formula; space group; functional; result
HgCd2O2Cl2; C2/m, no. 12; r²SCAN; "nearest neighbours (Hg–O) 2.01 Å; nearest neighbours (Cd–O) 2.26 Å; nearest neighbours (Cd–Cl) 2.67 Å"
BiSc2NpO8; Cmmm; r²SCAN; "nearest neighbours (Np–O) 2.04 Å; nearest neighbours (Sc–O) 2.09 Å; nearest neighbours (Bi–O) 2.16 Å"
Y6Rh5Ir; Cmmm, no. 65; r²SCAN; "nearest neighbours (Y–Ir) 2.95 Å; nearest neighbours (Y–Rh) 2.95 Å"
La2In3; Fdd2, no. 43; r²SCAN; "nearest neighbours (In–In) 3.02 Å; nearest neighbours (La–In) 3.34 Å"
Zr4TaGa3; I4/mcm, no. 140; r²SCAN; "nearest neighbours (Ga–Ga) 2.68 Å; nearest neighbours (Ta–Ta) 2.68 Å; nearest neighbours (Ta–Ga) 2.74 Å; nearest neighbours (Zr–Ga) 2.87 Å"
Ce2PtP2O; C2/m; r²SCAN; "nearest neighbours (P–P) 2.18 Å; nearest neighbours (Pt–P) 2.33 Å; nearest neighbours (Ce–O) 2.36 Å"
MnNi8Al2; C2/m, no. 12; r²SCAN; "nearest neighbours (Ni–Al) 2.41 Å; nearest neighbours (Ni–Ni) 2.41 Å; nearest neighbours (Mn–Ni) 2.46 Å"
AgMnBr3; C2/m; r2SCAN+U+rVV10; "nearest neighbours (Ag–Br) 2.61 Å; nearest neighbours (Mn–Br) 2.68 Å"
KRaBiO4; I4mm, no. 107; r²SCAN; "nearest neighbours (Bi–O) 2.02 Å; nearest neighbours (Ra–O) 2.64 Å; nearest neighbours (K–O) 2.80 Å"
KTlBr4; Pnna, no. 52; r2SCAN+rVV10; "nearest neighbours (Tl–Br) 2.59 Å; nearest neighbours (K–Br) 3.33 Å"
Ca2Cu2Zn; C2/c, no. 15; r²SCAN; "nearest neighbours (Cu–Zn) 2.54 Å; nearest neighbours (Ca–Cu) 3.02 Å"
Rb2H(BH4); Imm2, no. 44; r²SCAN; "nearest neighbours (B–H) 1.22 Å; nearest neighbours (Rb–H) 2.81 Å"
BaCa2PdO5; Immm, no. 71; r²SCAN; "nearest neighbours (Pd–O) 1.95 Å; nearest neighbours (Ca–O) 2.30 Å; nearest neighbours (Ba–O) 2.89 Å"
CaCuNiF6; P4_2nm, no. 102; r2SCAN+U; "nearest neighbours (Cu–F) 1.94 Å; nearest neighbours (Ni–F) 1.97 Å; nearest neighbours (Ca–F) 2.17 Å"
Cs5OCl2F; Cmc2_1, no. 36; r2SCAN+rVV10; "nearest neighbours (Cs–F) 2.68 Å; nearest neighbours (Cs–O) 2.77 Å; nearest neighbours (Cs–Cl) 3.36 Å"
NbFeGe2; P4/nmm; r²SCAN; "nearest neighbours (Fe–Ge) 2.50 Å; nearest neighbours (Ge–Ge) 2.57 Å; nearest neighbours (Nb–Ge) 2.71 Å"
FeTiF6; P-1, no. 2; r2SCAN+U; "nearest neighbours (Ti–F) 1.87 Å; nearest neighbours (Fe–F) 2.02 Å"
Li3PtIn3O8; R-3m; r²SCAN; "nearest neighbours (Pt–O) 2.03 Å; nearest neighbours (In–O) 2.17 Å; nearest neighbours (Li–O) 2.22 Å"
Cs2(O2)(OH); Fmmm, no. 69; r²SCAN; "nearest neighbours (O–H) 0.96 Å; nearest neighbours (O–O) 1.34 Å; nearest neighbours (Cs–O) 3.05 Å"
W2Cu3Ga8; I-43d, no. 220; r²SCAN; "nearest neighbours (Cu–Ga) 2.55 Å; nearest neighbours (W–Ga) 2.56 Å"
Ba3La3ScSe8; R-3m, no. 166; r2SCAN+rVV10; "nearest neighbours (Sc–Se) 2.81 Å; nearest neighbours (La–Se) 3.03 Å; nearest neighbours (Ba–Se) 3.21 Å"
La2PdGe2; C2/m, no. 12; r²SCAN; "nearest neighbours (Ge–Ge) 2.49 Å; nearest neighbours (Pd–Ge) 2.58 Å; nearest neighbours (La–Ge) 3.04 Å; nearest neighbours (La–Pd) 3.12 Å"
Ca2AgSb2; C2/m; r2SCAN+rVV10; "nearest neighbours (Ag–Sb) 2.76 Å; nearest neighbours (Ca–Sb) 3.08 Å; nearest neighbours (Ca–Ag) 3.14 Å"
Ta2Pt9Al; P4/mmm; r²SCAN; "nearest neighbours (Ta–Pt) 2.73 Å; nearest neighbours (Pt–Al) 2.79 Å; nearest neighbours (Pt–Pt) 2.79 Å"